reactant complex of the gas-phase abstraction Ru(cod)(CO)3 + O → Ru(cyclo[CH2CH2CHCHCH2CHCHCH])(CO)3 + OH, triplet; cod: 1,5-cyclooctadiene by ωB97X-D3(BJ) => relative entropy at 298 K and 1 bar (vs. separated reactants) -98.1 J/(mol K), length of the additional Ru-O bond between the two reactants 1.94 Å, Mayer bond order for the additional inter-reactant Ru-O bond 0.96, total Hirshfeld charge of the reactant 1 fragment 0.35 e, fragment spin population of reactant 1 1.09
the reactant complex of the gas-phase abstraction Ti(CH3)2Cp2 + OH → Ti(CH2)(CH3)Cp2 + H2O, doublet by ωB97X-D3(BJ) => relative entropy at 298 K and 1 bar (vs. separated reactants) -106.3 J/(mol K), total Hirshfeld charge of the reactant 1 fragment 0.06 e, fragment spin population of reactant 1 0.00
the reactant complex of the gas-phase protolysis Pt(CH3)(NH2)2Cp + NH3 → Pt(NH2)3Cp + CH4, singlet by ωB97X-D3(BJ) => relative entropy at 298 K and 1 bar (vs. separated reactants) -146.7 J/(mol K), total Hirshfeld charge of the reactant 1 fragment -0.22 e
product complex of the gas-phase protolysis Ni(CH2CHCH2)Cp + HBr → NiCpBr + CH3CHCH2, singlet by ωB97X-D3(BJ) => relative entropy at 298 K and 1 bar (vs. separated reactants) -137.0 J/(mol K), total Hirshfeld charge of the reactant 1 fragment 0.26 e
reactant complex of the gas-phase ligand exchange YCp3 + Al(CH3)3 → Y(CH3)Cp2 + Al(CH3)2Cp, singlet by ωB97X-D3(BJ) => relative entropy at 298 K and 1 bar (vs. separated reactants) -160.8 J/(mol K), total Hirshfeld charge of the reactant 1 fragment 0.26 e
reactant complex of the gas-phase protolysis TiCp(OH)2Cl + H2O → TiCp(OH)3 + HCl, singlet by ωB97X-D3(BJ) => relative entropy at 298 K and 1 bar (vs. separated reactants) -139.5 J/(mol K), total Hirshfeld charge of the reactant 1 fragment -0.04 e
the reactant complex of the gas-phase abstraction Sb(N(CH3)2)3 + OH → Sb(CH3NCH2)(N(CH3)2)2 + H2O, doublet by ωB97X-D3(BJ) => relative entropy at 298 K and 1 bar (vs. separated reactants) -109.1 J/(mol K), length of the additional Sb-O bond between the two reactants 2.00 Å, Mayer bond order for the additional inter-reactant Sb-O bond 0.92, total Hirshfeld charge of the reactant 1 fragment 0.24 e, fragment spin population of reactant 1 1.00
reactant adduct in the vapor-phase ligand-exchange step ScBr3 + SiCl(CH3)3 → ScBr2Cl + SiBr(CH3)3, singlet by ωB97X-D3(BJ) => relative entropy at 298 K and 1 bar (vs. separated reactants) -156.1 J/(mol K), total Hirshfeld charge of the reactant 1 fragment -0.32 e